DFT results

When Al₄BaSe₇ (space group Pmn2₁, no. 31) is calculated with DFT-HSE06, the calculated least direct gap is 3.54 eV and the calculated band gap with spin-orbit coupling is 3.39 eV.

We ran DFT-r2SCAN on triple perovskite Ir₂Ba₃NaO₉ (space group P6₃/mmc, no. 194) and found that its calculated least direct gap is 0.44 eV.

We ran DFT-r2SCAN on Zn₃YP₃ (space group Cmcm, no. 63) and found that its calculated least direct gap is 1.50 eV.

When scheelite-type HfGeO₄ is calculated with DFT-HSE06, the calculated least direct gap is 6.40 eV, the density is 8.46 g/cm³ and the energy above competing phases is -17 meV/atom.

When Li2HfTeO6 (space group R3) is calculated with DFT-HSE06, the calculated least direct gap is 5.60 eV, the density is 6.53 g/cm³ and the energy above competing phases is -4 meV/atom.

We ran DFT-HSE06 on PtCa₃Sb₂ (space group Pnma, no. 62) and found that its calculated least direct gap is 0.38 eV and its calculated band gap with spin-orbit coupling is 0.35 eV.

When HgCu₂SiSe₃S (space group Cm, no. 8) is calculated with DFT-HSE06, the calculated least direct gap is 1.11 eV.

We ran DFT-HSE06 on GeSiS₄ (space group I4̄, no. 82) and found that its calculated least direct gap is 3.78 eV and its calculated band gap with spin-orbit coupling is 3.45 eV.

When PbBi4S7 (space group Cm) is calculated with DFT-HSE06, the calculated least direct gap is 1.49 eV.

We ran r2SCANh on CuPt2S4 (space group P2/m) and found that its calculated least direct gap is 1.32 eV, its calculated band gap with spin-orbit coupling is 0.88 eV, its density is 7.74 g/cm³ and its energy above competing phases is -8 meV/atom.

We ran DFT-HSE06 on Nb₃As₅O₁₅ (space group Pnc2, no. 30) and found that its calculated least direct gap is 2.75 eV.

When Ba5Bi3O (space group I4/mcm) is calculated with DFT-HSE06, the calculated least direct gap is 0.44 eV.

We ran DFT-HSE06 on zinc-blende CdSe (space group F4̄3m, no. 216) and found that its calculated least direct gap is 1.52 eV and its calculated band gap with spin-orbit coupling is 1.39 eV. As measured, CdSe (F-43m) has a band gap of 1.7 eV (sphalerite, 300 K, direct).

When V₃CaO₈ (space group C2/m, no. 12) is calculated with DFT-HSE06, the calculated least direct gap is 2.61 eV.

When K3NaSn3Se8 (space group P4/nbm) is calculated with DFT-HSE06, the calculated least direct gap is 2.40 eV and the calculated band gap with spin-orbit coupling is 2.29 eV. Experimentally, K3NaSn3Se8 (tetragonal) has a band gap of 2.2 eV.

When NiSeO4 (space group Cmcm) is calculated with r2SCAN+U+rVV10, the calculated least direct gap is 3.60 eV.

We ran r2SCANh on CaCo3O(PO4)3 (space group P21/m) and found that its calculated least direct gap is 1.75 eV, its density is 3.72 g/cm³ and its energy above competing phases is 16 meV/atom.

When Ca₂K₃SbO₆ (space group C2/m, no. 12) is calculated with DFT-HSE06, the calculated least direct gap is 4.80 eV.

When InZn₂NaTe₄ (space group I4̄2m, no. 121) is calculated with DFT-HSE06, the calculated least direct gap is 1.92 eV.

We ran DFT-HSE06 on InBiS (space group C2/m, no. 12) and found that its calculated least direct gap is 0.96 eV and its calculated band gap with spin-orbit coupling is 0.40 eV.

When C₆O₃N₆ (space group P2₁, no. 4) is calculated with r2SCAN+rVV10, the calculated least direct gap is 3.04 eV.

We ran DFT-HSE06 on LiCr3O8 (space group C2/m) and found that its calculated least direct gap is 3.36 eV, its density is 3.36 g/cm³ and its energy above competing phases is 58 meV/atom.

When Fe₈CoZn₃O₁₆ (space group R3m, no. 160) is calculated with r2SCAN+U, the calculated least direct gap is 1.67 eV.

We ran DFT-HSE06 on Zn₂CdSe₃ (space group Imm2, no. 44) and found that its calculated least direct gap is 2.02 eV.